First-principles data

At the MACE-MPA-0 (machine-learned potential) level, rhombohedral CuGaO₆Ti₂ (space group No. 146) shows an arithmetic mean of the Voigt and Reuss shear moduli of 60.60 GPa, a VRH-averaged elastic modulus E of 163.0 GPa, a stiffness matrix element C11 of 307.2 GPa, a stiffness matrix element C12 of 163.6 GPa, a stiffness matrix element C13 of 103.5 GPa and a stiffness matrix element C33 of 248.6 GPa. At the SevenNet-0 (machine-learned potential) level, tetragonal Ag₆MgTa (space group No. 123) (at the lattice parameters of MgTaPd₆) shows an arithmetic mean of the Voigt and Reuss shear moduli of 35.13 GPa, a VRH-averaged elastic modulus E of 99.41 GPa, a stiffness matrix element C11 of 225.0 GPa, a stiffness matrix element C12 of 195.5 GPa, a stiffness matrix element C13 of 172.2 GPa and a stiffness matrix element C33 of 228.1 GPa. At the MACE-MPA-0 (machine-learned potential) level, TaNb2MoCo8 (space group P3m1) shows an arithmetic mean of the Voigt and Reuss shear moduli of 75.81 GPa, a VRH-averaged elastic modulus E of 203.7 GPa, a stiffness matrix element C11 of 332.2 GPa, a stiffness matrix element C12 of 166.6 GPa, a stiffness matrix element C13 of 159.1 GPa and a stiffness matrix element C33 of 315.5 GPa. According to PET-MAD-S 1.6 (machine-learned potential), trigonal AlAs₃Ga₂In₃Sb₃ (space group No. 157) has an arithmetic mean of the Voigt and Reuss shear moduli of 27.38 GPa, a VRH-averaged elastic modulus E of 69.92 GPa, a stiffness matrix element C11 of 91.87 GPa, a stiffness matrix element C12 of 37.74 GPa, a stiffness matrix element C13 of 25.09 GPa and a stiffness matrix element C33 of 111.0 GPa.